{"compound": "MoIrCo5Al", "space_group": "Amm2", "method": "GAM", "energy of formation [eV/atom]": 0.08}
{"compound": "scandium gallium oxide Sc3GaO", "space_group": "Pm-3m", "method": "HSE06", "energy of formation [eV/atom]": -1.56}
{"compound": "HgTlAsSe", "space_group": "R3m", "method": "RPA@r²SCAN", "energy of formation [eV/atom]": -0.03}
{"compound": "In4BP2As3", "space_group": "R3m", "method": "PBEsol", "energy of formation [eV/atom]": 0.01}
{"compound": "La3AuO6", "space_group": "P2/m", "method": "r²SCAN+rVV10", "remark": "doubtful: it includes the strain energy of another functional's geometry", "energy of formation [eV/atom]": -3.03}
{"compound": "TaAlCo3Cu", "space_group": "R3m", "method": "PET-OMat-S (machine-learned potential)", "energy of formation [eV/atom]": -0.17}
{"compound": "Sb4S3", "space_group": "R-3m", "method": "MS-B86bl", "remark": "doubtful: it includes the strain energy of another functional's geometry", "energy of formation [eV/atom]": -0.03}
{"compound": "TaCo3", "space_group": "P63/mmc", "method": "PBEsol", "energy of formation [eV/atom]": -0.27}
{"compound": "Sn-Pb compound Sn3Pb", "space_group": "I-42d", "method": "MACE-MPA-0 (machine-learned potential)", "energy of formation [eV/atom]": 0.05}
{"compound": "zinc cadmium tin oxide ZnCd2Sn3O6", "space_group": "P4mm", "method": "r²SCAN+rVV10", "energy of formation [eV/atom]": -1.16}
{"compound": "ordered Ga0.625Al0.375Sb", "space_group": "Amm2", "method": "r2SCAN", "energy of formation [eV/atom]": -0.24}
{"compound": "ordered Mg0.5Hg0.5SiAs2", "space_group": "Aem2", "method": "PET-OMAD-S (machine-learned potential)", "energy of formation [eV/atom]": -0.11}
{"compound": "gadolinium lithium sulfide GdLiS2", "space_group": "R-3m", "method": "HSE06", "remark": "doubtful: it includes the strain energy of another functional's geometry", "energy of formation [eV/atom]": -1.98}
{"compound": "indium selenide In2Se", "space_group": "Pnnm", "method": "BEEF-vdW", "remark": "doubtful: it includes the strain energy of another functional's geometry", "energy of formation [eV/atom]": -0.22}
{"compound": "lead mercury selenide PbHg4Se5", "space_group": "I-4m2", "method": "HSE06", "energy of formation [eV/atom]": -0.31}
{"compound": "ordered BaMg2Zn0.5Cd0.5Ni", "space_group": "P4mm", "method": "HSE06", "energy of formation [eV/atom]": -0.07}
{"compound": "Mg-Sn-Bi compound MgSn2Bi2", "space_group": "Cmc21", "method": "r²SCAN-L", "remark": "doubtful: it includes the strain energy of another functional's geometry", "energy of formation [eV/atom]": 0.04}
{"compound": "Ti3GeSi5", "space_group": "I4mm", "method": "SevenNet-l3i5 (machine-learned potential)", "energy of formation [eV/atom]": -0.37}
{"compound": "Cu3CdO4", "space_group": "R-3m", "method": "vdW-DF", "remark": "doubtful: it includes the strain energy of another functional's geometry", "energy of formation [eV/atom]": -0.63}
{"compound": "V3Ga3Al2", "space_group": "Pmmm", "method": "PBEsol", "energy of formation [eV/atom]": -0.19}
{"compound": "gold niobium telluride Au3NbTe4", "space_group": "P-42m", "method": "HSE06", "remark": "doubtful: it includes the strain energy of another functional's geometry", "energy of formation [eV/atom]": -0.15}
{"compound": "Ta4Mn", "space_group": "I4/m", "method": "HSE06", "energy of formation [eV/atom]": 0.20}
{"compound": "ordered Pb2Cu2Te0.5S0.5Se2", "space_group": "P-1", "method": "PBEsol", "energy of formation [eV/atom]": -0.26}
{"compound": "Ca-Ta-Nb-Ir compound CaTaNbIr3", "space_group": "I4/mmm", "method": "PET-OMat-S (machine-learned potential)", "energy of formation [eV/atom]": -0.44}
{"compound": "Sc-Au-In compound Sc2Au2In3", "space_group": "C2/m", "method": "PET-MAD-S 1.6 (machine-learned potential)", "energy of formation [eV/atom]": -0.54}
{"compound": "ordered AlAs0.5Sb0.5", "space_group": "Aem2", "method": "MACE-MPA-0 (machine-learned potential)", "energy of formation [eV/atom]": -0.30}
{"compound": "C7H8N4S", "space_group": "P21", "method": "r²SCAN+D3(BJ)", "energy of formation [eV/atom]": -0.06}
{"compound": "Mg2LaSbO6", "space_group": "R3", "method": "PBEsol", "energy of formation [eV/atom]": -2.57}
{"compound": "Y4Hf3Zr3O18", "space_group": "Cm", "method": "r2SCAN", "energy of formation [eV/atom]": -3.72}
{"compound": "HfTaS2Se2", "space_group": "C2/m", "method": "HSE06+D3(BJ)", "remark": "doubtful: it includes the strain energy of another functional's geometry", "energy of formation [eV/atom]": -1.32}
{"compound": "barium platinum silicide BaPt2Si", "space_group": "Pmmn", "method": "optPBE-vdW", "energy of formation [eV/atom]": -0.82}
{"compound": "Mg2ZnCdO4", "space_group": "P1", "system": "P1 order", "method": "r2SCAN", "energy of formation [eV/atom]": -2.16}